* MnP-type NiSi(010) / F (7 atoms/nm²) / MnP-type NiSi(010) stack, listed from the bottom up, close-packed rows parallel: DFT-r2SCAN (remark: this method missed its lab check; an idealized interface; a lower structure may exist) minimum work of separation 1.20 J m-2
* low-cristobalite SiO$_2$ (101) facet carrying trimethylsilyloxy groups at 2.4/nm² and OH at 2.4/nm², O atom (in O3; bonded to O, and to C of the surface; accepting an H bond from O) of reacted O3 (turned into CH3O3 (with CH3 from the slab, on Si)), coverage 0.61 per nm²: r²SCAN ΔSCF on r²SCAN+rVV10 geometries (remark: its lab check passed, but had no case like this; one of several forms of this termination; other products may be lower; less sure, as electrons probably drifted into a level that the hole pulls down) E$_B$(O 1s) (adsorbate-free surface E$_{vac}$ = 0, calibrated to one experimental line) 539.02 eV, O 1s core-level shift with respect to the substrate line 1.75 eV, core-hole screening contribution to the O 1s BE shift relative to the substrate signal -0.29 eV
* gas-phase reaction CH3C(O)OH + SiCl(OSiH3)3 → HCl + Si(OSiH3)3(OC(O)(CH3)), second reactant: a molecular model of a chloride; surface modeled: silica: transition-state theory with Eckart tunneling on r²SCAN-D4//ωB97X-D3(BJ) (remark: not checked against measurements) log10 of the high-pressure-limit rate constant (cm³ molecule⁻¹ s⁻¹) at 100 °C -25.8, log10 of the high-pressure-limit rate constant (cm³ molecule⁻¹ s⁻¹) at 200 °C -23.9, log10 of the high-pressure-limit rate constant (cm³ molecule⁻¹ s⁻¹) at 300 °C -22.5, log10 of the high-pressure-limit rate constant (cm³ molecule⁻¹ s⁻¹) at 400 °C -21.6
* gaseous Hf(SiH3)(OMe)3, name: trimethoxo(silyl)hafnium: ωB97M-V//ωB97X-D3(BJ) (remark: not checked against measurements; the ion is at best metastable; a dipole-bound anion wouldn't show in this basis) EA (adiabatic) -0.21 eV
* the gas-phase ion-pair formation e⁻ + SiH3(dmae) → SiH2(dmae)⁺ + H⁻ + e⁻, dmae: 2-dimethylaminoethoxo: B2GP-PLYP-D3(BJ)//ωB97X-D3(BJ) (remark: not checked against measurements) thermodynamic energy threshold E$_{thr}$ at 0 K 7.58 eV
* rhodium silicide(102) surface (Pnma, orthorhombic), outer planes as cut: Si/Rh/Si/RhSi at depths of 0.0/0.3/0.4/0.8 Å, axes: 5.6 × 3.1 × 6.4 Å: rev-vdW-DF2 (remark: not checked against measurements) surface energy per unit area (at mid-range chemical potentials) 2.2 J m-2, surface energy per unit area (Si-poor limit) 2.4 J m-2, surface energy per unit area (Si-rich limit) 2.0 J m-2
* CHNH adsorbed on Ru/Si-terminated CsCl-type RuSi(110): rev-vdW-DF2 Bader net charge Q$_{ads}$ -0.30 e, adsorbate-induced work function change, one adsorbate per 0.97 nm² -0.68 eV, ω$_{max}$ of the adsorbate (harmonic) 3354 1/cm
* O vacancy near the nitrided SiO$_2$/4H-SiC interface (polar faces), 4.3 Å into the amorphous SiO2 from interface 2, the C face, (000-1), of 4H-SiC against nitrided SiO2, at a site bonded to 2 Si: DFT-HSE06 (remark: one site in one model; this method missed its lab check) isotropic Si-29 hyperfine coupling constant of the atom with the largest spin density, charge state +1 -1177.9 MHz
* otherwise Cl-saturated Si(001)(2×1) containing rebonded SB steps, reaction Br* + H* → HBr(g) (recombinative desorption) at two neighbouring rebonded atoms at a step's foot (Si-Br and Si-H), 4.73 nm² cell: r²SCAN+rVV10 (remark: not checked against measurements) reaction energy ΔE$_r$ to the isolated products 3.21 eV, surface reaction energy excluding product desorption 2.87 eV, E$_{des}$ (product) 0.34 eV
* La,F-codoped monoclinic ZrO$_2$ (P21/c) with La on 3.12% of cation sites and F on 1.56% of anion sites, stress-free, one quasi-random Zr31LaO63F cell: r²SCAN+rVV10 (remark: not checked against measurements) ΔE relative to the polar Pca2_1 phase -26.2 meV per formula unit
* MgAl2O4 spinel (Fd-3m), Cr on Al's site: r²SCAN with HSE06 band edges (remark: such peaks were too low in GaN; this method missed its lab check on levels) emission peak energy for radiative electron capture in charge state +1 4.28 eV
* aqueous equilibrium [Ce(H2O)8]³⁺ + C6H5O7³⁻ ⇌ [Ce(C6H5O7)(H2O)6] + 2 H2O, ligand, in any protonation state: citrate: ωB97M-V/SMD//B3LYP-D4 with no outer waters (remark: this method missed its lab check; the method's mean absolute error on like measurements is 8.1 log units) lg K for complex formation at 25 °C 19.8, standard reaction free energy ΔG° at 25 °C -113.0 kJ mol⁻¹
* In$_2$O$_3$ (bixbyite), (111) surface, no adsorbates, reaction In(HCOO)* + HCOOH(g) → In(HCOO)2* + H* (on O) at a top In atom (originally bonded to 5 O), 1.78 nm² cell: ωB97M-V//r²SCAN+rVV10 (remark: not checked against measurements; a state may be metastable) reaction energy of the ligand's uptake -1.48 eV
* amorphous mixed oxide of indium, gallium and zinc in the atomic proportions 2:2:1, O atom (bonded to 1 In and 3 Ga; 3.74 Å from the defect) at interstitial H (charge +1; as a hydroxyl; nearest metals Ga at 2.3 Å, Ga at 2.5 Å, Ga at 2.5 Å, In at 2.6 Å and Zn at 3.0 Å): LAK on r²SCAN geometries (remark: such values missed their lab check; a learned potential made the glass) NQCC C_Q for ¹⁷O 2.80 MHz
* W (Pm-3n), Co migration by the vacancy mechanism, on W's site, paired with a vacancy of W: optB86b-vdW on r²SCAN geometries (remark: not checked against measurements) diffusion barrier along [001] 2.77 eV, upper limit on the migration energy for diffusion in all three dimensions 2.84 eV, highest transition-state energy among the impurity hops, referenced to the ground-state impurity–vacancy complex 2.39 eV, vacancy–solute binding energy, positive for attraction 0.08 eV
* C$_2$H$_2$(ads) on Mo(321): detailed balance with unit sticking on optB88-vdW//rev-vdW-DF2 (remark: the same calculation in rev-vdW-DF2 missed its lab check on binding energies) common logarithm of the desorption rate coefficient k$_{des}$ in s⁻¹ at 200 °C -21.8, common logarithm of the desorption rate coefficient k$_{des}$ in s⁻¹ at 300 °C -15.0, common logarithm of the desorption rate coefficient k$_{des}$ in s⁻¹ at 400 °C -10.3